Calculated properties

- gas-phase reaction SiI3OCH(CH2N(CH3)2)(CH3) → SiI3OC(CH2)(CH3) + HN(CH3)2: ωB97M-V//PBE0-D3(BJ) (remark: not checked against measurements) reaction enthalpy at 298 K 80.2 kJ/mol
- BAs (F-43m), perfect screw dislocation, Burgers vector 1/2⟨110⟩, line along ⟨110⟩, lowest core structure found, dipole array with cores 17 Å apart: DFT-r2SCAN (remark: not checked against measurements) shortest B-As bond (at the core) 1.99 Å, longest B-As bond (at the core) 2.23 Å, As-As bond length (at the core) 2.61 Å, B-B bond length (at the core) 1.82 Å
- amorphous indium-gallium oxide (3:1 In:Ga), Ga atom (neighbours O at 1.80, 1.85, 1.88 and 1.89 Å; nearest metal In at 2.96 Å; 2.99 Å from the defect) at an O vacancy (charge +2; the missing O was bonded to 2 In and 1 Ga; nearest metals In at 2.4 Å, In at 2.5 Å, Ga at 3.0 Å, In at 3.2 Å and Ga at 3.4 Å): HSE06 on r²SCAN geometries (remark: such values missed their lab check; a learned potential made the glass) quadrupole coupling C_Q of ⁷¹Ga 29.8 MHz, field-gradient asymmetry η 0.49
- Cu2O(100) with 5.6 bridging OH per nm² (a model of copper's native oxide), reaction Ru(cymene)(chd) → Ru(cymene)* + chd (with one of the surface's OH pulled off it and onto the Ru in the product's settled form; Ru(cymene)(chd) = (1,3-cyclohexadiene)(p-cymene)ruthenium), 1.43 nm² cell: rev-vdW-DF2//r²SCAN+rVV10 (remark: r2SCAN+rVV10 missed its lab check on barriers; a higher saddle may lie on the way; a lower path may exist; crowded by its periodic images; the saddle may be that of another motion) activation barrier (from the adsorbed state) 2.47 eV